First-principles data

trigonal RuNi3Cu2 (space group P3m1) / GAM / density of electronic states g(E) within roughly 0.2 eV on either side of the Fermi level 1.234 states/eV per atom / degree of spin polarisation around E_F -45.84 % / largest single-site spin moment (m_max) 0.713 μB
β1-Cu3Al (space group Fm-3m), (110) plane strained biaxially by +1.5% / r2SCAN / density of electronic states g(E) within roughly 0.2 eV on either side of the Fermi level 0.257 states/eV per atom / mean Fermi velocity ⟨v_F⟩ 12.21 10⁵ m/s / E_strain 4.783 meV/atom / mean biaxial stress (tension positive) 4.362 GPa
IrNi5 (space group P-62m) / HSE06 / density of electronic states g(E) within roughly 0.2 eV on either side of the Fermi level 0.317 states/eV per atom / degree of spin polarisation around E_F -24.86 % / largest single-site spin moment (m_max) 1.033 μB
Hf3TiAu6 (space group Amm2) / LDA / density of electronic states g(E) within roughly 0.2 eV on either side of the Fermi level 0.861 states/eV per atom / largest single-site spin moment (m_max) 0.000 μB
hexagonal V5Ta (space group P-62m) / LDA (VWN) / density of electronic states g(E) within roughly 0.2 eV on either side of the Fermi level 1.639 states/eV per atom
hexagonal PtCuAl6 (space group P-6m2) / WC / density of electronic states g(E) within roughly 0.2 eV on either side of the Fermi level 0.431 states/eV per atom
rhombohedral Co3Sn4 (space group R-3m) / PBEsol+SOC / density of electronic states g(E) within roughly 0.2 eV on either side of the Fermi level 0.517 states/eV per atom / largest single-site spin moment (m_max) 0.817 μB / maximum absolute site-resolved orbital moment m_orb 0.060 μB
Pt3PdCo4 (space group P4mm), no spin / LDA / density of electronic states g(E) within roughly 0.2 eV on either side of the Fermi level 2.321 states/eV per atom
trigonal CMn2 (space group P-3m1) / AM05 / density of electronic states g(E) within roughly 0.2 eV on either side of the Fermi level 1.002 states/eV per atom / mean Fermi velocity ⟨v_F⟩ 2.312 10⁵ m/s / degree of spin polarisation around E_F 38.61 % / largest single-site spin moment (m_max) 1.822 μB
orthorhombic Ni4SnSi3 (space group Cmm2), using the Ni4GeSi3 cell parameters / PBEsol / density of electronic states g(E) within roughly 0.2 eV on either side of the Fermi level 0.281 states/eV per atom
rhombohedral Mg2LaAu2Ga2 (space group R-3m), using the Mg2HfAu2Ga2 cell parameters / LAK / density of electronic states g(E) within roughly 0.2 eV on either side of the Fermi level 0.508 states/eV per atom
tetragonal BaAg2AlTe4 (space group I-42m) / vdW-DF-cx / density of electronic states g(E) within roughly 0.2 eV on either side of the Fermi level 0.404 states/eV per atom
cubic Cd3SbI3 (space group Pm-3m) / sX-LDA / density of electronic states g(E) within roughly 0.2 eV on either side of the Fermi level 0.194 states/eV per atom
trigonal ZnSbAs (space group P3m1), (0001) plane strained biaxially by -3% / r2SCAN / density of electronic states g(E) within roughly 0.2 eV on either side of the Fermi level 0.330 states/eV per atom / mean Fermi velocity ⟨v_F⟩ 10.30 10⁵ m/s / E_strain 14.74 meV/atom / mean biaxial stress (tension positive) -3.631 GPa
trigonal HfZr3Sn2As2 (space group P3m1) / PBEsol / density of electronic states g(E) within roughly 0.2 eV on either side of the Fermi level 0.653 states/eV per atom
tetragonal yttrium disilicide, (001) plane strained biaxially by +3.6% / r2SCAN-L / density of electronic states g(E) within roughly 0.2 eV on either side of the Fermi level 0.464 states/eV per atom / mean biaxial stress (tension positive) 0.203 GPa
tetragonal Co4Ga3Sn (space group P4/mmm), -0.75% strain applied along the [100] axis / r2SCAN / density of electronic states g(E) within roughly 0.2 eV on either side of the Fermi level 0.519 states/eV per atom / E_strain 0.475 meV/atom / σ (uniaxial, tension positive) -1.573 GPa
orthorhombic Co5Pb (space group Cmmm) / PBEsol / density of electronic states g(E) within roughly 0.2 eV on either side of the Fermi level 1.194 states/eV per atom / degree of spin polarisation around E_F -59.16 % / largest single-site spin moment (m_max) 1.491 μB / E_MCA (positive: easy axis, negative: easy plane) -0.025 meV/atom / K_u -0.323 MJ/m³ / element-resolved orbital moment for the most magnetic element 0.059 μB
UAuCu4 (space group F-43m), +2.4% uniaxial strain along [001], other dimensions held / LDA (remark: not the ground state) / density of electronic states g(E) within roughly 0.2 eV on either side of the Fermi level 2.062 states/eV per atom / degree of spin polarisation around E_F 82.92 % / largest single-site spin moment (m_max) 1.331 μB
trigonal Mo4W5 (space group P-3m1) / r2SCAN / density of electronic states g(E) within roughly 0.2 eV on either side of the Fermi level 0.481 states/eV per atom / Voigt–Reuss–Hill shear modulus 146.0 GPa / Hill-averaged Young's modulus 376.8 GPa / C11 485.9 GPa / C12 196.1 GPa / C13 210.9 GPa
orthorhombic Ti5NbC2As2 (space group Amm2) / vdW-DF2 / density of electronic states g(E) within roughly 0.2 eV on either side of the Fermi level 0.450 states/eV per atom
MgTi2B6 (space group P6/mmm) / AM05 / density of electronic states g(E) within roughly 0.2 eV on either side of the Fermi level 0.206 states/eV per atom
tetragonal Nb5Ag2 (space group I4/mmm), (110) plane strained biaxially by +1.2% / r2SCAN / density of electronic states g(E) within roughly 0.2 eV on either side of the Fermi level 0.847 states/eV per atom / E_strain 2.968 meV/atom / mean biaxial stress (tension positive) 2.338 GPa
tetragonal MgPd4Ag4 (space group I4/mmm) / r2SCAN / density of electronic states g(E) within roughly 0.2 eV on either side of the Fermi level 0.313 states/eV per atom
orthorhombic TaWIr3Co3 (space group Amm2), under 10 GPa pressure / r2SCAN / density of electronic states g(E) within roughly 0.2 eV on either side of the Fermi level 0.356 states/eV per atom / degree of spin polarisation around E_F -10.04 % / largest single-site spin moment (m_max) 1.224 μB
MoCo4Al5 (space group P4/mmm), +2.4% biaxial strain in the (001) plane / rev-vdW-DF2 / density of electronic states g(E) within roughly 0.2 eV on either side of the Fermi level 0.717 states/eV per atom
tetragonal Mo5Pd (space group P4/mmm), using the Ta5Pd cell parameters / LDA / density of electronic states g(E) within roughly 0.2 eV on either side of the Fermi level 1.227 states/eV per atom
SmMn2Sn2 (space group I4/mmm), on the lattice of SmMn2Ge2 / PBEsol / density of electronic states g(E) within roughly 0.2 eV on either side of the Fermi level 2.197 states/eV per atom / degree of spin polarisation around E_F 65.09 % / largest single-site spin moment (m_max) 5.409 μB
CdO (space group Fm-3m) / rev-vdW-DF2 / density of electronic states g(E) within roughly 0.2 eV on either side of the Fermi level 0.259 states/eV per atom / mean Fermi velocity ⟨v_F⟩ 2.212 10⁵ m/s
orthorhombic Ir3Co4 (space group Immm), under 3 GPa pressure / LDA / density of electronic states g(E) within roughly 0.2 eV on either side of the Fermi level 1.468 states/eV per atom / degree of spin polarisation around E_F 3.80 % / largest single-site spin moment (m_max) 0.706 μB
tetragonal Nb3Cr (space group P4/mmm) / optB88-vdW / density of electronic states g(E) within roughly 0.2 eV on either side of the Fermi level 1.119 states/eV per atom / mean Fermi velocity ⟨v_F⟩ 4.679 10⁵ m/s
BaBiF6 (space group R-3m) / PBEsol+D3 / density of electronic states g(E) within roughly 0.2 eV on either side of the Fermi level 0.452 states/eV per atom